PBEsol run on Ti2Zn2C (R-3m) finished: c33 = 189.2 GPa, c44 = 32.29 GPa, Drude ħω_p (rms average over x, y and z) = 3.223 eV, Drude ħω_p (ab-plane component) = 3.518 eV, unscreened plasma frequency along c = 2.533 eV, mean ρ_0 × λ over crystal directions = 19.00 10⁻¹⁶ Ω m²
r2SCAN+D3(BJ) run on Bi3InSe3Te3 (R3m) finished: conduction-band effective mass = 0.22 m_0
PBEsol run on CaCdVO4 (Cm) (remark: without LO-TO splitting) finished: highest phonon wavenumber at q = 0 (without LO–TO splitting) = 683 1/cm
r2SCAN+D3(BJ) run on Zr2TiSSe5 (Cm), P = 1 GPa finished: mean atomic volume = 23.2 Å^3/atom
r2SCAN+D3(BJ)-ATM run on InAlGaP3 (Cc) (remark: doubtful) finished: conduction-band effective mass = 0.37 m_0
HSE06+D3(BJ) run on BaBi2O4 (C2/m), P = 6 GPa (remark: without LO-TO splitting) finished: highest phonon wavenumber at q = 0 (without LO–TO splitting) = 697 1/cm
HSE06 run on YAu5As (P4/mmm) finished: theoretical bandgap energy = 0.00 eV
HSE06 run on AlIn2B2As5 (Cm) finished: m_h* (harmonic average over directions) = 0.162 m_0, mixing energy relative to Al3B2As5 and In3B2As5 in the Imm2 structure = 0.871 meV per atom
PBEsol+DMFT run on Zr4PdPt3Ge4 (P-43m) finished: maximum PM-phase persistent d-shell moment = 0.019 μ_B, maximum short-time (τ = 0) d-shell moment = 0.843 μ_B
PBEsol run on In2GaTe2Se (P-3m1), (11-20) plane strained biaxially by +1.5% finished: theoretical bandgap energy = 0.00 eV
r2SCAN run on Sn3Si7 (I-4m2) finished: mean atomic volume = 24.0 Å^3/atom
PET-OMAD-S (machine-learned potential) run on Mg6ZnO7 (I4/mmm), +1.6% biaxial strain in the (110) plane finished: isotropic average of the lattice thermal conductivity tensor at 300 K = 14.96 W/mK, lattice thermal conductivity κ_⊥ (normal to c) at 300 K = 18.08 W/mK, directionally averaged lattice thermal conductivity at 300 K without isotope scattering = 15.61 W/mK